Calculated properties

Calculations on SnMo$_2$O$_8$(010) (P2/c) with r2SCAN yield an ionization potential (IP) of 9.0 eV. Calculations on LiNbO3-type magnesium metatitanate (R3c) with DD-RSH-CAM yield a computed DD-RSH-CAM E$_g$(min. direct) − E$_g$(fundamental) of 0.21 eV. Calculations on Ag2MgGeO4 (I-4) with Boltzmann equation in r2SCAN yield a r2SCAN average phonon linewidth-to-frequency ratio at 300 K of 10.9 %. Calculations on cadmium diarsenide (CdAs$_2$) (I4$_1$22) with r2SCAN+rVV10 yield a Debye-averaged speed of sound of 2.12 km s⁻¹, a maximum sound velocity over all directions of 4.14 km s⁻¹, a min. single-crystal sound speed (all directions) of 1.01 km s⁻¹, a polycrystalline acoustic impedance of 21.2 MRayl and a minimum lattice thermal conductivity at 300 K (Cahill model) of 0.47 W m⁻¹ K⁻¹. With Meep, on r2SCAN+U with the gap of HSE06, we obtain for Gd2Mo3O12 (C2/c) an extinction ratio of the wire-grid polariser at a wavelength of 365 nm of 0.1 dB and a wire-grid transmittance T at λ = 365 nm of 96 %. With r2SCAN+U, we obtain for Zn$_3$CoFe$_8$O$_{16}$ (Cm) an E$_f$ of -1.7 eV/atom. With Meep, on r2SCAN, we obtain for Fe$_8$Co (I4/mmm) a contrast for dense lines and spaces on the mask of 94.3 % and a mask ΔBF between two pitches of 16.2 nm. With r2SCAN, we obtain for Y2PtGe (P21/m) a ratio of the second-largest to the largest principal plasma energy of 0.78, a solar absorptance α$_s$ (flat surface) of 48 %, a daylight transmittance at a film thickness of 10 nm of 27 %, a negative of the ratio of the real to the imaginary part of the permittivity at 633 nm of 0.00, a power reflection coefficient at 633 nm of 52 % and a polarization-dependent reflectance difference (633 nm) of 7 points. Calculations on Mg$_5$Pd$_2$In$_4$ (P2$_1$/c) with r2SCAN, from the optical spectrum yield a free-carrier plasma frequency ω$_p$ of 4.76 eV. With r2SCAN with the gap of HSE06, with independent particles, we obtain for N-Nb2O5 (C2/m) a maximum principal long-wavelength index of refraction of 2.17 and a WDD single-effective-oscillator energy E$_o$ of 7.1 eV. With Boltzmann equation in r2SCAN, we obtain for CdAlSbTe (R3m) an off-diagonal fraction κ$_{OD}$/κ$_L$ at 300 K (BTE, r2SCAN) of 0.55 %, an anisotropy factor κ$_{lat}$(max)/κ$_{lat}$(min) at T = 300 K from the BTE with the r2SCAN meta-GGA of 1.39, a κ$_{lat}$ along the lowest-conductivity axis (T = 300 K, BTE, r²SCAN) of 7.01 W m⁻¹ K⁻¹, a mean relative phonon linewidth at 300 K (BTE, r2SCAN) of 0.86 % and an average κ$_L$ (r2SCAN, 300 K) of 8.84 W m⁻¹ K⁻¹. With r2SCAN+D4, we obtain for HgNO2 (P21/c) a magnetic moment of 0.0 μ_B/atom.